Formula, Space group, Method, Remark, Formation energy referenced to the P-3m1 phases of NaLiBe2Sb2 and NaAgBe2Sb2 [meV per atom]
Na2LiAgBe4Sb4, C2/m, PET-OMat-S (machine-learned potential), doubtful: the cell and its end members may not have kept one structure, 8.045